{"formula": "amorphous multicomponent oxide with In, Ga and Zn cations in a mole ratio of 2:1:3", "case": "O atom (bonded to 2 In and 1 Ga at 1.87 to 2.21 Å), defect-free, melt-quenched sample 6", "xc": "r2SCAN meta-GGA", "remark": "such values missed their lab check; a learned potential made the glass", "NQCC C_Q for ¹⁷O [MHz]": 4.94, "EFG asymmetry parameter η": 0.18}
{"formula": "the gas-phase dissociative ionization e⁻ + Zr(OMe)4(OMe2) → Zr(OMe)4 + Me2O⁺ + 2 e⁻", "xc": "PBE0-D3(BJ)//ωB97X-D3(BJ)", "remark": "not checked against measurements", "reaction threshold energy from thermochemistry at 0 K [eV]": 9.96}
{"formula": "near-interface O vacancy in HfO₂/Ge(001)", "case": "1.2 Å into the amorphous HfO2 from interface 1, the upper (001) face of Ge against HfO2, at a site bonded to 1 Ge + 1 Hf", "xc": "HSE06 hybrid DFT", "remark": "one site in one model", "net spin polarization N↑ − N↓ in charge state 0 [Bohr magnetons]": 0.00, "closest Ge···Hf approach across the vacancy at charge state 0 [Å]": 3.47}
{"formula": "polar orthorhombic (Pca21) Hf0.75Zr0.25O2 with Ba on 3.12% of the cation sites and compensating vacancies on 1.56% of the O sites", "case": "stress-free, one quasi-random Hf23Zr8BaO63 cell, uniform polarization reversal with oxygen crossing the cation planes, through Pbcm", "xc": "HSE06 on r²SCAN+rVV10 geometries", "theoretical E_gap (at the transition state) [eV]": 5.1}
{"formula": "clean monoclinic HfO₂(001) surface", "case": "Ti atom (bonded to 4 Cl, and to O of the surface) of intact adsorbed TiCl4, adsorbed at an areal density of 0.95/nm²", "xc": "r²SCAN ΔSCF on r²SCAN+rVV10 geometries", "remark": "not checked against measurements; the surface is metastable, as it has a lower form; at best metastable, as a reacted form is lower; less sure for a transition metal in a compound", "initial-state component of the Ti 2p3/2 binding energy shift with respect to Ti coordinated by 4 Cl atoms in gaseous TiCl₄ [eV]": -0.05}
{"formula": "single nickel atom in place of Si in the top plane of the Si/Ti-terminated C54 TiSi₂ (131) surface", "case": "lattice parameters a < b < c, Ni moves off the lattice site on relaxation", "xc": "BEEF-vdW on rescaled rev-vdW-DF2 geometries", "remark": "the same calculation in rev-vdW-DF2 missed its lab check on pure metals", "ΔE_subst with ferromagnetic Ni(s) as source and Si(s) as sink [eV]": 0.80, "E_seg (vs. equivalent site 4.6 Å deep, negative when this site is preferred) [eV]": -0.33}
{"formula": "amorphous multicomponent oxide with In, Ga and Zn cations in a mole ratio of 1:4:1", "case": "Zn atom (bonded to 5 O; 3.97 Å from the defect) at an O vacancy holding one H (charge +1; as H on metal; the missing O was bonded to 3 Ga and 1 Zn; nearest metals Ga at 1.8 Å, Ga at 2.0 Å, Ga at 2.4 Å, Zn at 2.6 Å and Ga at 3.6 Å)", "xc": "r2SCAN meta-GGA", "remark": "such values missed their lab check; a learned potential made the glass", "⁶⁷Zn quadrupole coupling constant (C_Q) [MHz]": 17.0, "EFG asymmetry parameter η": 0.88}
{"formula": "amorphous-phase InGaZnO₄", "case": "Ga atom (bonded to 4 O; 3.77 Å from the defect) at an O vacancy (charge +2; the missing O was bonded to 1 In, 1 Ga and 2 Zn; nearest metals Zn at 1.9 Å, Ga at 2.0 Å, Zn at 2.4 Å, In at 2.5 Å and Ga at 3.2 Å)", "xc": "r2SCAN meta-GGA", "remark": "not checked against measurements; a learned potential made the glass; without the cell's charged background, about 0.2 eV higher per unit of positive charge; with the core hole its sign may differ", "initial-state chemical shift of the Ga 1s binding energy from its mean in the defect-free film [eV]": -0.30, "Ga 1s binding energy shift in the initial-state approximation, relative to the same atom without the defect [eV]": -0.01}
{"formula": "c-Si", "case": "antimony-silicon pair (Sb_Si–Siᵢ), net spin moment: 1 μB for charge +2, 0 μB for charge +1", "xc": "r2SCAN meta-GGA", "remark": "it has rearranged away from the named sites; the pair isn't bound at some charges; such values missed their lab check", "free-to-bound emission linewidth at 0 K (electron capture in charge state +2) [eV]": 0.11}
{"formula": "gaseous Sc(OH)(OEt)2", "case": "name: diethoxo(hydroxo)scandium", "xc": "ωB97M-V//ωB97X-D3(BJ)", "remark": "not checked against measurements", "vertical IP [eV]": 9.59, "adiabatic ionisation energy [eV]": 8.81, "adiabatic electron affinity EA_ad [eV]": 0.18, "E(neutral) − E(anion) at the anion's equilibrium geometry [eV]": 0.47}
{"formula": "second intermediate in the aqueous cleavage of the Si-O bond of Si(OH)F₂-OSiH₃ (a cluster model of SiO₂) by water", "case": "6 further explicit waters, in pure water, associative path; at this point: adduct", "xc": "B3LYP-D4/C-PCM", "Si–O distance to the leaving group [Å]": 1.656}
{"formula": "a-InGaO (In:Ga = 3:1)", "case": "In atom (bonded to 5 O; 2.76 Å from the defect) at an O vacancy (charge 0; the missing O was bonded to 3 In and 1 Ga; nearest metals In at 1.5 Å, In at 2.4 Å, Ga at 2.5 Å, In at 2.6 Å and In at 2.8 Å)", "xc": "LAK on r²SCAN geometries", "remark": "such values missed their lab check, which had only other elements; a learned potential made the glass; it may ionize in a larger cell; includes a lasting rearrangement of the glass; the sign means little, as η is near 1", "nuclear quadrupole interaction constant C_Q(¹¹⁵In) [MHz]": -137}
{"formula": "Cu", "sg": "Fm-3m", "case": "step along [1-12] on the (110) surface, unreconstructed, one layer high", "xc": "LDA on rescaled PBEsol geometries", "remark": "not checked against measurements; not resolved from the numerical error", "inverse-square step repulsion constant A (A/w² contribution to the step energy per length at separation w) [meV Å]": 2}
{"formula": "Ta₂Si", "sg": "No. 140", "case": "freestanding 0.85-nm-diameter nanowire oriented along the [001] direction, modeled as a periodic Ta₁₂Si₆ cell of 18 atoms", "xc": "PBEsol on rescaled r²SCAN geometries", "remark": "not checked against measurements", "E − E_bulk per atom at 0 K [eV per atom]": 1.560, "excess energy per unit nominal surface area at 0 K [J m-2]": 3.35}
{"formula": "c-BP", "case": "cobalt in an interstitial position (Coᵢ), RTA at 300 K, q = +1, S = 2/2, n_def = 1×10²⁰ cm⁻³, without phonon–carrier scattering", "xc": "HSE06 (partly with r²SCAN force constants) + T-matrix and Boltzmann transport", "remark": "the same calculation in r2SCAN missed its lab check on dopants that give free carriers; leaves out scattering by the defect's spin or reorientation; from a small supercell, whose images affect the defect strongly", "upper cutoff frequency for 50% of the cumulative phonon thermal conductivity [THz]": 3.4, "phonon MFP at 50% thermal conductivity accumulation [nm]": 570}
{"formula": "adsorbate-free W(110)", "case": "C atom (bonded to H and 2 C, and to 2 W of the surface; one of 3 alike) of intact adsorbed HfCp(NMe2)3, adsorbed at an areal density of 0.88/nm²", "xc": "r²SCAN ΔSCF on r²SCAN+rVV10 geometries", "remark": "its lab check passed, but had no case like this; partly dissociated, with a bond stretched by over 18%", "C 1s BE (vs. EF, one-point calibration to experiment) [eV]": 284.16}
{"formula": "hydroxylated m-ZrO₂(1̄11) at a bridging OH coverage of 4.5 nm⁻²", "case": "Zn atom (bonded to 2 C, and to 2 O of the surface) of intact adsorbed ZnEt2, adsorbed at an areal density of 0.75/nm²", "xc": "HSE06 ΔSCF on r²SCAN+rVV10 geometries", "remark": "its lab check passed, but had no case like this; its calibration, in a metal, may not carry over; a bond of the surface opens", "Zn 2p3/2 core ionization energy (relative to the vacuum level of the surface with no adsorbate, calibrated using one experimental peak) [eV]": 1025.63}
{"formula": "amorphous multicomponent oxide with In, Ga and Zn cations in a mole ratio of 10:1:1", "case": "O atom (bonded to 2 In and 1 Ga; 2.91 Å from the defect) at an O vacancy holding one H (charge -1; as H on metal; the missing O was bonded to 3 In; nearest metals In at 1.8 Å, In at 2.2 Å, In at 2.2 Å, In at 2.9 Å and In at 3.6 Å)", "xc": "LAK on r²SCAN geometries", "remark": "such values missed their lab check; a learned potential made the glass; it may ionize in a larger cell; metals trap two of the electrons, and in HSE06 such forms are almost never as stable as charge +1", "NQCC C_Q for ¹⁷O [MHz]": 3.85}
{"formula": "water-induced Al–P bond scission in aqueous AlCl₂(H₂O)-PH₂ (a molecular model of AlP)", "case": "hydrolysis in pure water, 3 additional explicit water molecules", "xc": "ωB97M-V/SMD//B3LYP-D4", "remark": "this method missed its lab check; the metal has fewer neighbors than in many solids, so may react far more easily than its film; the metal may hold too few waters; ωB97M-V's barriers on metals are below measured ones", "gas-phase electronic energy component of the Gibbs free energy of activation at 25 °C [kJ/mol]": 23.8, "continuum solvation contribution to the Gibbs energy of activation at 25 °C [kJ/mol]": 20.9, "ΔZPE‡ at 25 °C [kJ/mol]": -9.9, "thermal enthalpy contribution to the Gibbs free energy of activation at 25 °C [kJ/mol]": -2.6, "−TΔS‡ at 25 °C [kJ/mol]": 5.7}
{"formula": "Ru₂Al₃", "sg": "No. 139", "case": "Os₂Al₃-type crystal, [11̄0] shear loading on (110), cell otherwise free to relax", "xc": "r2SCAN meta-GGA", "τ_true at shear strain γ = 18.6% [GPa]": 17.1, "τ_true at shear strain γ = 19.2% [GPa]": 17.0, "τ_true at shear strain γ = 20.1% [GPa]": 16.5, "τ_true at shear strain γ = 21% [GPa]": 15.8}
{"formula": "OsSi", "sg": "No. 221", "case": "unsupported 0.76-nm-thick nanosheet with (111) faces, made, thickness 9 atomic layers, two Si-terminated surfaces, T = 300 K, I ∥ [101̄], resolved by atomic-sphere weights", "xc": "r2SCAN meta-GGA", "fraction of the ballistic conductance carried by layer 1 from the top (Si) [%]": 4.3, "fraction of the ballistic conductance carried by layer 2 from the top (Os) [%]": 25.7, "fraction of the ballistic conductance carried by layer 3 from the top (Si) [%]": 3.5, "fraction of the ballistic conductance carried by layer 4 from the top (Os) [%]": 16.0, "fraction of the ballistic conductance carried by layer 5 from the top (Si) [%]": 0.9}
{"formula": "second intermediate in the aqueous oxidation of the Si-Si bond of Si(OH)3-Si(SiH3)(GeH3)2 (a cluster model of SiGe) by peracetic acid", "case": "3 further explicit waters, etchant at 1 mol/L, multistep oxidation; at this point: adduct", "xc": "ωB97M-V/SMD//B3LYP-D4", "Si-Si WBO (bond to leaving group)": 0.81, "charge of the central Si in Knizia's intrinsic atomic orbital scheme [e]": 1.55, "intrinsic atomic orbital (IAO) charge of the departing silicon [e]": -0.18}
{"formula": "Si-Si bond of the silicon cluster model SiF₃-SiF₃ undergoing oxidation by H₂O₂ in aqueous solution", "case": "extra explicit H2O: 3, etchant: 1 mol/L, path: alternative to lowest found, mechanism: multistep oxidation", "xc": "ωB97M-V/SMD//B3LYP-D4", "remark": "this method missed its lab check", "Gibbs free energy of activation ΔG‡ at 25 °C for the greatest climb from the reactants or any previously reached minimum [kJ/mol]": 19.6}
{"formula": "a-SiO₂/a-InGaZnO₄ stack (model 2)", "case": "In atom (bonded to 5 O at 2.03 to 2.20 Å; 4.3 Å from the defect's centre; 1.4 Å into the amorphous InGaZnO4 from the interface) at an O vacancy with added H (charge +3; 0.3 Å into the amorphous InGaZnO4 from the interface) in a stack", "xc": "HSE06 ΔSCF", "remark": "atoms' shifts narrowly missed their lab check; one small model of the interface; includes a wider rearrangement of the stack; atoms move off their sites; the passivant doesn't stay bonded at the defect", "In 3d core-level shift with respect to the mean binding energy in the interior of a-InGaZnO₄ without the defect [eV]": 1.15}